DFT results

We ran r²SCAN ΔSCF on a random atom in amorphous In-Ga-Zn oxide (In:Ga:Zn = 3:2:1) (defect-free) (remark: not checked against measurements; a learned potential made the glass) and found that its core-level Ga 2p binding-energy shift (relative to its element's mean in the defect-free film, mean over 16 sites) is 0.05 eV, its core-level Ga 2p binding-energy shift (relative to its element's mean in the defect-free film, lowest of 16 sites) is -0.22 eV, its core-level Ga 2p binding-energy shift (relative to its element's mean in the defect-free film, highest of 16 sites) is 0.76 eV, its scatter (1σ) of the core-level Ga 2p binding-energy shift (over 16 sites) is 0.24 eV, its core-level Ga 2p binding-energy shift (relative to its element's mean in the defect-free film, mean over the 13 sites where it's bonded to 4 O) is 0.07 eV and its core-level Ga 2p binding-energy shift (relative to its element's mean in the defect-free film, mean over the 3 sites where it's bonded to 5 O) is -0.05 eV.